Calculated properties

Within r2SCAN, the (100) surface of TiAg4 (space group I4/m) (6.4 Å film) is found to have a density of states within about 0.2 eV of the Fermi level of 0.883 states/eV per atom.
Within LDA, a free-standing 2D crystal of S10TaZr4 (space group C2/m) (1-layer-thick film) is found to have a density of states within about 0.2 eV of the Fermi level of 0.310 states/eV per atom.